rVV10 run on monoclinic TiPtS2Se2 (P2/m) finished: mean distance from the Ti site to its 6 nearest neighbours = 2.512 Å
GGA-PBEsol run on monoclinic TiNb7N8 (P2/m) finished: mean distance from the Ti site to its 6 nearest neighbours = 2.124 Å